Computed values

According to a collision-limit estimate on PBE0-D3(BJ), the gas-phase reaction [GeCl2]2 → 2 GeCl2 (remark: not checked against measurements) has a log10 of an upper bound on the high-pressure rate constant in s⁻¹ (200 °C) of 9.4, a log10 of an upper bound on the high-pressure rate constant in s⁻¹ (300 °C) of 10.9 and a log10 of an upper bound on the high-pressure rate constant in s⁻¹ (400 °C) of 12.0.
According to LAK + Landauer transport, the fcc Cu Σ11 (113)[1-10] symmetric tilt GB with Sc at the boundary (Cu-site substitution, solute areal density 3.14 nm⁻²) (remark: the same calculation in r2SCAN missed its lab check on pure metals' clean boundaries; may not be converged) has a specific resistance added to the clean boundary's of 0.331 fΩ m², a specific resistance of 0.398 fΩ m², a mean electron reflection probability of 31.1 % and a Landauer conductance per area of 0.7807 ×10¹⁵ S/m².
At the RPBE on r²SCAN geometries level, Cu migration by the vacancy mechanism in TiC (Fm-3m) (on Ti's site, paired with a vacancy of Ti) (remark: the same calculation in r2SCAN missed its lab check; a lower path may be missing) shows an activation energy of diffusion at a fixed vacancy concentration of 1.96 eV.
According to r²SCAN+rVV10, a free-standing (101) slab of tetragonal (P42/nmc) ZrO2 with 3 cation layers (orientation given for a 3.6 × 3.6 × 5.2 Å bulk cell, each surface carrying 4 adsorbed H2O per 45 Å²) (remark: not checked against measurements) has an energy relative to the bulk monoclinic (P21/c) phase and free H2O at 0 K of -83.3 meV per cation and an energy of the crystal that it was cut from relative to the bulk monoclinic (P21/c) phase of 60.9 meV per cation.
At the r²SCAN-D4//ωB97X-D3(BJ) level, the loss of O⁻ from RuOI on gas-phase electron attachment to leave neutral RuI (remark: not checked against measurements; a ground state's spin is unsure) shows a thermochemical threshold energy at 0 K of 3.72 eV.
At the DFT-r2SCAN level, Ca substituting for Ir at an intrinsic stacking fault (ISF) on (111) in Ir (Fm-3m) (remark: not checked against measurements) shows a segregation energy (on the site nearest the fault plane, negative if bound) of -0.451 eV.
At the RPBE//rev-vdW-DF2 level, CCHCHCHCHC on Si-terminated C54-TiSi2(111) (remark: the same calculation in rev-vdW-DF2 missed its lab check) shows a formation energy (against CH4(g) and H2(g)) of 9.13 eV.
According to r²SCAN ΔSCF on r²SCAN+rVV10 geometries, a Ga atom (bonded to 3 N) of gaseous tris(diethylamido)gallium (Ga(NEt2)3) (isolated molecule) (remark: its lab check passed, but lacked some of these elements) has a core-level Ga 2p3/2 binding-energy shift (relative to Ga bonded to 3 C in gaseous GaMe3) of -0.75 eV, an initial-state part of the Ga 2p3/2 shift (relative to Ga bonded to 3 C in gaseous GaMe3) of -0.25 eV and a final-state (screening) part of the Ga 2p3/2 shift (relative to Ga bonded to 3 C in gaseous GaMe3) of -0.50 eV.
According to PBEsol ΔSCF on r²SCAN+rVV10 geometries, a surface Al atom (bonded to 6 O; 3.6 Å below the adsorbate-free surface's top heavy atom) beside reacted F2 (split into 2 × F (on Al)) on non-crystalline Al2O3 carrying 7.2 OH per nm² of surface (θ = 0.90 nm⁻²) (remark: its lab check passed, but had no case like this; one small patch, and a learned potential made the glass; the surface is metastable, as it has a lower form; other products may be lower) has a core-level Al 2p3/2 binding-energy shift (relative to the substrate's own line) of 0.30 eV.
At the DFT-HSE06 level, B on Ga's site next to interstitial N in wurtzite GaN (P63mc) (charge +2, spin 1/2, about Cs symmetry, nucleus: N with 2 N at 1.39 Å and 1 B at 1.45 Å, part of the defect and with the most spin) shows a principal ¹⁴N hyperfine value (smallest in size) of 4.31 MHz, a principal ¹⁴N hyperfine value (middle in size) of 4.48 MHz, a principal ¹⁴N hyperfine value (largest in size) of 105 MHz and a core-polarization part of the isotropic ¹⁴N hyperfine coupling of -34.1 MHz.
According to r²SCAN+rVV10 on rescaled r²SCAN geometries, an iodine interstitial defect in TiN (Fm-3m) (most stable configuration, I on the site of a displaced N atom, 6 Ti and 13 N neighboring I, host N left off lattice positions, I from HI with H2 evolution) (remark: not checked against measurements; the small cell strains the interstitial, raising its energy) has a solution energy (without zero-point energy) of 14.99 eV and a solution energy (with zero-point energy from r2SCAN) of 15.03 eV.
According to r²SCAN+rVV10, the reaction Si-N + H2O → Si-OH + H-N of one molecule with one Si-N bond in glassy Hf2Si2O5N2 (at one 1.69 Å bond picked as typical, with the attacked Si bonded to 3 O and 1 N, and the leaving N to 2 Si and 1 Hf at angles of 121° and 139° to the bond) (remark: a learned potential made the glass; other bonds change too; the attacked bond doesn't fully break) has a zero-point correction to the reaction energy (from the free gas and the empty glass) of 0.13 eV.
According to HISS, a nitrogen-vacancy complex in Si (total spin moment of 0 μB in the +1 charge state and 1 μB in the 0 charge state) (remark: such values missed their lab check) has a relaxation energy (charge +1, from the geometry of charge 0) of 0.20 eV, a Huang Rhys factor (charge +1, from the geometry of charge 0) of 15, an effective phonon energy (charge +1, along the +1/0 configuration coordinate) of 13 meV, a relaxation energy (charge 0, from the geometry of charge +1) of 0.15 eV, a Huang Rhys factor (charge 0, from the geometry of charge +1) of 10 and an effective phonon energy (charge 0, along the +1/0 configuration coordinate) of 15 meV.
According to ωB97X-D3(BJ), gaseous WCl5(PMe3)⁺ (singlet, cation of: pentachloro(trimethylphosphine)tungsten) has a zero-point energy of 3.375 eV.
At the BEEF-vdW on rev-vdW-DF2 geometries level, an ordered monolayer of the phosphonic acid C12H11O3P (R-PO(OH)2 → RPO3H* + H*, R = biphenyl-4-yl, H* on a surface anion) on bare (101) surface of anatase TiO2 (packing density 2.58 molecules/nm², 1 per supercell) (remark: this kind of calculation missed its lab check; such changes were mostly too negative) shows a change in work function on coating (the step in the vacuum level, with no band bending) of -1.74 eV.
At the scalar-relativistic r²SCAN level, an isolated neutral Y–Ta atom pair (most stable electronic state found within the spin-unrestricted approach) shows a net number of unpaired spins (2 Å apart) of 2 and a net number of unpaired spins (2.2 Å apart) of 2.
According to r²SCAN+rVV10, one triplet O2 molecule in organosilicate glass (SiCOH) with CH3/Si = 1/3 (Si30C10O55H30 model) (energetically preferred site in one glass model, centered 2.65 Å from the nearest atom of the unperturbed network, closest approach O–H at 2.66 Å, guest at rest) (remark: the glass is a bond-switching model; the search can miss sites where the gas takes an electron or reacts) has a harmonic wavenumber of the guest with the glass held still (highest mode) of 1640 cm-1, a harmonic wavenumber of the guest with the glass held still (2nd highest mode) of 120 cm-1, a harmonic wavenumber of the guest with the glass held still (3rd highest mode) of 100 cm-1, a harmonic wavenumber of the guest with the glass held still (4th highest mode) of 80 cm-1, a harmonic wavenumber of the guest with the glass held still (5th highest mode) of 50 cm-1 and a harmonic wavenumber of the guest with the glass held still (6th highest mode) of 40 cm-1.
At the DFT-r2SCAN level, an O atom (bonded to 3 In; 3.06 Å from the defect) at interstitial H (charge +1; as a hydroxyl; nearest metals In at 2.5 Å, In at 2.7 Å, Zn at 2.7 Å, In at 2.9 Å and In at 3.1 Å) in amorphous In-Ga-Zn oxide (In:Ga:Zn = 10:1:1) (remark: not checked against measurements; a learned potential made the glass; without the cell's charged background, about 0.2 eV higher per unit of positive charge; with the core hole its sign may differ) shows an initial-state O 1s binding-energy shift (relative to its element's mean in the defect-free film) of 0.30 eV and an initial-state O 1s binding-energy shift (relative to the same atom without the defect) of 0.04 eV.
According to CCSD(T)//ωB97X-D3(BJ), the gas-phase electron-impact dissociative ionization e + C4H2 → C2H⁺ + C2H + 2e (parent molecule: butadiyne) has a thermochemical threshold energy at 0 K of 18.53 eV.
At the CCSD(T)//PBE0-D3(BJ) level, the gas-phase reaction TiCl3(NHiPr) → TiCl3(NH2) + propene (remark: not checked against measurements) shows an activation enthalpy at 298 K (one step) of 271.9 kJ/mol.
At the a collision-limit estimate on r²SCAN-D4//PBE0-D3(BJ) level, the gas-phase reaction SiF3(NSi2H6) → SiF3 + NSi2H6 (NSi2H6: disilylamido) (remark: not checked against measurements) shows a log10 of an upper bound on the high-pressure rate constant in s⁻¹ (200 °C) of -33.5, a log10 of an upper bound on the high-pressure rate constant in s⁻¹ (300 °C) of -24.2 and a log10 of an upper bound on the high-pressure rate constant in s⁻¹ (400 °C) of -17.7.
According to DFT-PBEsol, diffusion of the Si vacancy along the coincidence interface of tetragonal WSi2(110) with Ti-terminated TiN(111) (4:9 coincidence cell, rotation angle 0.2°, TiN strained by 1.2% and 0.4%) (remark: the same calculation in r2SCAN missed its lab check; an idealized interface) has a segregation energy from the same defect in bulk WSi2 (negative if bound) of -0.96 eV.
At the DFT-r2SCAN level, NbNiTe5 (Cmcm) (relaxed using the r2SCAN functional, a the shortest axis and c the longest) (remark: without dispersion, so weakly bound layers or chains may lie too far apart) shows a ballistic conductance per area (across the (001) plane) of 0.210 ×10¹⁵ S/m², a ballistic conductance per area (across the (100) plane) of 0.283 ×10¹⁵ S/m², a ballistic conductance per area (across the (010) plane) of 0.0660 ×10¹⁵ S/m², a ballistic conductance per area (across the (110) plane) of 0.274 ×10¹⁵ S/m², a ballistic conductance per area (across the (101) plane) of 0.281 ×10¹⁵ S/m² and a ballistic conductance per area (across the (011) plane) of 0.150 ×10¹⁵ S/m².
At the r²SCAN+rVV10 level, polar orthorhombic HfO2 (space group Pca2₁) ((101) epitaxial film, in-plane biaxial strain +2%) shows a density of 10.318 g/cm³ and an effective polar phonon frequency of 290 cm-1.
At the HISS level, V_O + N near the interface of a-HfO2 on a-In2O3 (at a depth of 5.4 Å in amorphous HfO2 from interface 1) (remark: one site in one model; includes a wider rearrangement of the stack; not checked against measurements) shows a binding energy (positive if bound) relative to a free N atom (charge +1 before and after) of 4.91 eV.
According to PBE0-D3(BJ)/SMD//B3LYP-D4, Si–C scission (cluster: Si(OH)3-CH3, model for: low-k OSG, etchant: aq. HF2⁻) (explicit solvation by 3 further H2O, 1 mol dm⁻³ etchant, associative mechanism as an alternative to the lowest route found) (remark: this method missed its lab check) has a Gibbs energy barrier at 25 °C (largest rise from the reactants or any minimum reached first) of 163.1 kJ/mol.
According to DFT-r2SCAN, a Zn atom (bonded to 4 O; 2.73 Å from the defect) at an O vacancy holding one H (charge -1; as H on metal; the missing O was bonded to 1 Ga and 2 Zn; nearest metals Zn at 1.8 Å, Zn at 2.1 Å, Zn at 2.7 Å, Zn at 2.7 Å and Ga at 2.9 Å) in amorphous gallium-zinc oxide (1:5 Ga:Zn) (remark: such values missed their lab check; a learned potential made the glass; metals trap two of the electrons, and in HSE06 such forms are almost never as stable as charge +1) has a quadrupole coupling C_Q of ⁶⁷Zn of 21.9 MHz and a field-gradient asymmetry η of 0.41.
At the r²SCAN+rVV10 on rescaled rev-vdW-DF2 geometries level, Hf-doped stepped Ru(10-15) (one dopant atom on the Ru site 2.3 Å below the surface) (remark: the same calculation in rev-vdW-DF2 missed its lab check on pure metals) shows a substitution energy (Hf taken from solid Hf, Ru returned to solid Ru) of -1.27 eV and a segregation energy (from the like site 3.9 Å deep, negative if this site is favored) of -0.27 eV.
At the ωB97M-V//ωB97X-D3(BJ) level, the gas-phase reaction of Al(CH3)3 with HN(CH3)2 to form Al(N(CH3)2)(CH3)2 by proton transfer and CH4 elimination shows a Eckart tunneling factor at the highest transition state (100 °C) of 2.8, a Eckart tunneling factor at the highest transition state (200 °C) of 2, a Eckart tunneling factor at the highest transition state (300 °C) of 1.6 and a Eckart tunneling factor at the highest transition state (400 °C) of 1.4.
At the optB88-vdW//r²SCAN+rVV10 level, the reaction [C5H14NSi]* + Hf(OiPr)4 → OiPr* + [C5H14NSi]Hf(OiPr)3* (Hf(OiPr)4 = tetraisopropoxohafnium) at a full inhibitor layer of (dimethylamino)trimethylsilane (bound by SiMe3(NMe2) → SiC5H14N* + ½ H2; 2.0 per nm²) on bare W(110) (1.48 nm² cell) (remark: not checked against measurements) shows a transition-state energy (relative to the separated reactants) of 1.36 eV, an activation barrier (from the adsorbed state) of 2.46 eV and a reaction energy (from the separated reactants to the adsorbed products) of -0.09 eV.
According to ωB97M-V/SMD//B3LYP-D4 with no outer waters, the aqueous conversion of [Mg(HO2)(OH)(H2O)3] (trigonal bipyramidal, singlet, ligand bound by 1 O, protonated at O) to [Mg(HO2)(OH)(H2O)2] (trigonal bipyramidal, singlet, ligand bound by 1 O and 1 OH, protonated at coordinated O) (balanced by liquid water; ligand, in any protonation state: peroxide) (remark: not checked against measurements) has a standard Gibbs energy change at 25 °C of 1.4 kJ/mol.
According to r²SCAN+rVV10, ZrO2 (Pca2₁) doped with Ge at 3.12% of the cation sublattice (zero external stress, one special quasi-random Zr31GeO64 cell, domain-wall-free switching with interchange of the spacer and polar layers) (remark: not checked against measurements) has a switching barrier of 27.3 meV per formula unit, an energy of the reversed state relative to the start, with the dopants left in place of 0.0 meV per formula unit and a spontaneous polarization (half the charge switched along c) of 48.9 μC/cm².